DFT results

## a-HfO2 with a surface OH coverage of 6.7 per nm², reaction AsH3 → AsH2* + H*, 1.19 nm² of surface per supercell
HSE06-D3(BJ)//r2SCAN+rVV10 results
remark: r2SCAN+rVV10 missed its lab check on barriers; one patch of a glass that a learned potential made
ΔE‡ (from the adsorbed state): 2.02 eV
ΔETS (vs. separated reactants): 1.33 eV

## (0001) surface of ruthenium carrying 8.9 F per nm² on the terrace, etch step *RuF4 + *F → RuF5(g) (the Ru is an adatom, and takes F from the terrace), periodic surface cell, 1.01 nm² in area
r2SCAN+rVV10 results
remark: not checked against measurements
activation barrier relative to the initial state: 0.68 eV
Ea,rev (from the adsorbed products): 0.67 eV

## otherwise clean Si0.75Ge0.25(001)-(2×1) coherently strained to Si (−1.0% strain), reaction H* + H* → H2(g) (recombinative desorption) at the two atoms of one dimer (Si-H and Si-H), slab model with a 2.36 nm² lateral cell
r2SCAN+rVV10 results
remark: this method missed its lab check on barriers; one random arrangement of the alloy
activation energy barrier (Ea): 2.46 eV
activation energy of the reverse reaction starting from the adsorbed products: 0.49 eV

## amorphous SiO2 with 4.1 OH per nm², carrying the product of O-H* + Mo(C6H6)2 → O-Mo(C6H6)(C6H6·H)*, reaction Mo(C6H6)(C6H6·H)* + H2 → Mo(C6H6·H)(H2)* + C6H6 (with further changes of bonds, with the co-reactant's H-H bond parted), 1.45 nm² cell
HSE06-D3(BJ)//r2SCAN+rVV10 results
remark: not checked against measurements; a lower path may exist; from a constrained structure, not a true saddle; one patch of a glass that a learned potential made; the precursor's own reaction is doubtful; the slab has a lower form
ΔE‡ (from the adsorbed state): 1.21 eV
ΔETS (vs. separated reactants): 1.10 eV